Task: estimate the DFT (PBE) result for a Sb-on-Sn substitution in SnPtS2Se2 in P3m1 (1 in 4) (remark: doubtful: the moment doesn't fit the electron count, so bands are partly filled on this k-mesh).
Answer: calculated energy gap between occupied and unoccupied states 0.000 eV